DFT results

ZnC2O4·2H2O [C2/c] by derived from HSE06, and from the study of self-trapping (r2SCAN+rVV10, with the carrier's self-interaction removed), with any spin-orbit correction → calculated energy gap, corrected for any spin-orbit coupling, minus the depth of the self-trapped hole (STH) state measured from the VBM 1.94 eV
ErO(NO3) [Aem2] by derived from HSE06, and from the study of self-trapping (r2SCAN+rVV10, with the carrier's self-interaction removed), with any spin-orbit correction (remark: 4f levels left out) → calculated energy gap, corrected for any spin-orbit coupling, minus the depth of the self-trapped hole (STH) state measured from the VBM 2.33 eV
Mg3Ga2Se6 [R3] by derived from HSE06, and from the study of self-trapping (r2SCAN, with the carrier's self-interaction removed), with any spin-orbit correction → calculated energy gap, corrected for any spin-orbit coupling, minus the depth of the self-trapped hole (STH) state measured from the VBM 1.51 eV
BaTeF6 [Fdd2] by derived from HSE06, and from the study of self-trapping (r2SCAN+rVV10, with the carrier's self-interaction removed), with any spin-orbit correction → calculated energy gap, corrected for any spin-orbit coupling, minus the depth of the self-trapped hole (STH) state measured from the VBM 2.55 eV
monoclinic double perovskite Sr2CaMoO6 by derived from HSE06, and from the study of self-trapping (r2SCAN, with the carrier's self-interaction removed), with any spin-orbit correction → calculated energy gap, corrected for any spin-orbit coupling, minus the depth of the self-trapped hole (STH) state measured from the VBM 1.72 eV
Bi4O7 [P-1] by derived from HSE06, and from the study of self-trapping (r2SCAN, with the carrier's self-interaction removed), with any spin-orbit correction → calculated energy gap, corrected for any spin-orbit coupling, minus the depth of the self-trapped hole (STH) state measured from the VBM 1.16 eV
Y4Zr3O12 [P-1] by derived from HSE06, and from the study of self-trapping (r2SCAN, with the carrier's self-interaction removed), with any spin-orbit correction → calculated energy gap, corrected for any spin-orbit coupling, minus the depth of the self-trapped hole (STH) state measured from the VBM 3.77 eV
Zn3(AsO4)2 [P2_1/c] by derived from HSE06, and from the study of self-trapping (r2SCAN+rVV10, with the carrier's self-interaction removed), with any spin-orbit correction → calculated energy gap, corrected for any spin-orbit coupling, minus the depth of the self-trapped hole (STH) state measured from the VBM 2.80 eV
Ca4As2S [Fd-3m] by derived from HSE06, and from the study of self-trapping (r2SCAN+rVV10, with the carrier's self-interaction removed), with any spin-orbit correction → calculated energy gap, corrected for any spin-orbit coupling, minus the depth of the self-trapped hole (STH) state measured from the VBM 0.97 eV
ScB3O6 [C2] by derived from HSE06, and from the study of self-trapping (r2SCAN, with the carrier's self-interaction removed), with any spin-orbit correction → calculated energy gap, corrected for any spin-orbit coupling, minus the depth of the self-trapped hole (STH) state measured from the VBM 3.74 eV
MgScAlO4 [P2_1/m] by derived from HSE06, and from the study of self-trapping (r2SCAN, with the carrier's self-interaction removed), with any spin-orbit correction → calculated energy gap, corrected for any spin-orbit coupling, minus the depth of the self-trapped hole (STH) state measured from the VBM 3.86 eV
C6O3N6 [P2_1] by derived from HSE06, and from the study of self-trapping (r2SCAN+rVV10, with the carrier's self-interaction removed), with any spin-orbit correction → calculated energy gap, corrected for any spin-orbit coupling, minus the depth of the self-trapped hole (STH) state measured from the VBM 3.36 eV
RbKCO3 [C2/c] by derived from HSE06, and from the study of self-trapping (r2SCAN, with the carrier's self-interaction removed), with any spin-orbit correction → calculated energy gap, corrected for any spin-orbit coupling, minus the depth of the self-trapped hole (STH) state measured from the VBM 3.60 eV
Mg2CdS3 [Cmc2_1] by derived from HSE06, and from the study of self-trapping (r2SCAN+rVV10, with the carrier's self-interaction removed), with any spin-orbit correction → calculated energy gap, corrected for any spin-orbit coupling, minus the depth of the self-trapped hole (STH) state measured from the VBM 2.42 eV
BaGeO3 [P2_12_12_1] by derived from HSE06, and from the study of self-trapping (r2SCAN, with the carrier's self-interaction removed), with any spin-orbit correction → calculated energy gap, corrected for any spin-orbit coupling, minus the depth of the self-trapped hole (STH) state measured from the VBM 3.29 eV